Simulation summary

We ran HSE06 on r²SCAN geometries on a Ga atom (bonded to 5 O; 3.92 Å from the defect) at an O vacancy (charge +2; the missing O was bonded to 3 Ga; nearest metals Ga at 2.1 Å, Ga at 2.4 Å, Ga at 3.0 Å, Ga at 3.2 Å and Ga at 3.5 Å) in amorphous-phase Ga2O3 (remark: such values missed their lab check; a learned potential made the glass; the structure isn't a minimum in HSE06; includes a lasting rearrangement of the glass) and found that its ⁷¹Ga QCC (C_Q) is 10.2 MHz.

When the H-transfer step from adsorbed CH2CH2CHC to the Rh(211) surface, CH2CH2CHC* → CHCH2CHC* + H* is calculated with RPBE//rev-vdW-DF2 (remark: not checked against measurements), the energy change of the surface reaction, each species adsorbed on its own is -0.09 eV.

We ran r²SCAN+rVV10 on wurtzite AlN alloyed with Yb at 4.17% of the cation sites (stress-free, one quasi-random Al46Yb2N48 cell, single domain) (remark: not checked against measurements) and found that its e33 is 1.59 C m⁻², its e31 is -0.62 C m⁻², its e15 is -0.33 C m⁻² and its substrate-clamped piezoelectric coefficient (e31,f) is -1.12 C m⁻².

When MoSi2-type Hf2Cu (space group I4/mmm) (r2SCAN structure) is calculated with r²SCAN + Boltzmann transport with a constant mean free path (remark: this method missed its lab check; a component's sign depends on the scattering that is assumed; the bands' parts of the mean Hall coefficient nearly cancel, so unequal scattering could change even its sign), the ordinary Hall coefficient for B ∥ a and ωcτ ≪ 1 at 295 K (RH < 0 for electrons) is 0.324 ×10⁻¹⁰ m³/C, the normal Hall coefficient at 295 K in a weak magnetic field parallel to c (negative for n-type conduction) is -0.390 ×10⁻¹⁰ m³/C and the orientationally averaged weak-field ordinary Hall coefficient at 295 K is 0.086 ×10⁻¹⁰ m³/C.

We ran CCSD(T)//ωB97X-D3(BJ) on the gas-phase dissociative electron attachment e⁻ + InMe3(CO) → InMe2(CO) + CH3⁻ (remark: not checked against measurements) and found that its thermodynamic threshold energy at 0 K is 2.73 eV.

When the (10-11) CTB in hexagonal Zn (space group P63/mmc) (after sliding sideways from the ideal structure) is calculated with LDA on r²SCAN geometries (remark: not checked against measurements), the fault energy per unit area is 221 mJ/m².

When the F-for-O substitution in amorphous In-Ga oxide with 1 In to every 5 Ga (at an O site originally bonded to Ga at 1.84 Å, Ga at 1.84 Å, Ga at 1.92 Å) is calculated with HSE06 hybrid DFT (remark: a learned potential made the glass; not checked against measurements; one site in one model), the trap depth Ec − Et (+/−) is -0.20 eV.

When the reaction TiCpCl3* + SiCl3* → TiCpCl2* + SiCl4* on Si-terminated C54-TiSi2(111) is calculated with r²SCAN+rVV10//rev-vdW-DF2 (remark: the same calculation in rev-vdW-DF2 missed its lab check; DFT didn't follow the whole path; further bonds break past the saddle), the Ea relative to separately adsorbed reactants is 0.71 eV.

When CHOH/Mo3Si(110) (Si-terminated) is calculated with rev-vdW-DF2, the total net Bader charge summed over the adsorbate atoms is -1.03 e, the Δφ on adsorption at 1.35 nm² per adsorbate is -0.27 eV and the highest harmonic wavenumber of the adsorbate is 3497 cm^-1.

We ran r²SCAN+rVV10 on a perovskite-type SrTiO3/SrZrO3 superlattice with (111) interfaces (2 and 2 cation planes in turn, stress-free) (remark: not checked against measurements) and found that its energy of formation from the perovskites, 0.5 SrTiO3 + 0.5 SrZrO3 is 93.2 meV per formula unit.

We ran DD-PBE0 on oxygen vacancy in amorphous mixed In–Ga oxide, metal ratio In:Ga = 1:2 (180-atom sample no. 6) (remark: a learned potential made the glass; not checked against measurements) and found that its EC − ε(+2/0) with each charge state at its lowest-energy site is 0.36 eV.

We ran HSE06 hybrid DFT on V_O in a-In-Ga-Zn-O (In:Ga:Zn = 1:2:1) (171-atom sample no. 3, Fermi level at the conduction band minimum, against ½O2) (remark: a learned potential made the glass; not checked against measurements; the highest saddle's energy is only estimated; corrected for the glass's own relaxation) and found that its E_form,min + E_mig (long-range), charge +2 is 4.10 eV.